DFT results

PdO2 (space group Pa-3)
functional: r2SCAN
calculated band gap: 0.00 eV

Ni5AlGe (space group P4/mmm), (1 0 1) surface plane
functional: r2SCAN
work function: 4.40 eV

BaSr2Fe2N4 (space group Immm)
functional: r2SCAN
calculated band gap: 0.41 eV

Mn2Ir3Ga (space group P4/mmm)
functional: r2SCAN
net magnetic moment: 0.00 μB per atom

SrNi2Al3 (space group Cmcm), (1 1 0) surface plane, spin-restricted
functional: r2SCAN
surface energy: 1.18 J/m²

BaWS4 (space group Pnna)
functional: a fit to the RPA's screening (on r²SCAN's bands)
inverse range of the screening: 1.21 Å⁻¹

PdAs2 (space group Pnnm), (0 1 0) surface plane
functional: r²SCAN+rVV10
surface energy: 1.23 J/m²

Bi3Ni2CoO8 (space group Pmc21), (111) surface
functional: r2SCAN
surface energy: 0.76 J/m²

Ta7Nb2Au4C6 (space group P2/m)
functional: r2SCAN
density: 14.53 g/cm³
cohesive energy: 7.21 eV/atom
states at Fermi level: 0.341 per eV per atom

ordered Na0.5Li0.5CaLuSiO4F2 (space group I4_1/acd), (1 0 0) surface plane
functional: r2SCAN
remark: may be polar
surface energy: 1.43 J/m²

YHgHf2N2 (space group P63/mmc)
functional: r2SCAN
formation energy: -1.37 eV per atom

ordered Mg0.25Hg0.75Se (space group P-43m), (3 1 0) surface plane
functional: r2SCAN
remark: perhaps lowered by a distortion
surface energy: 0.24 J/m²